c-Si, point defect Ni_Si, charge +1, spin 1/2, about C3v symmetry, nucleus: Si with 4 Si at 2.35 to 2.37 Å, 5.99 Å from the atom with the most spin, mean of 3 alike / PBEsol on HSE06 geometries (remark: sensitive to the k-mesh) / Voronoi atomic spin population ρ 0.012 electrons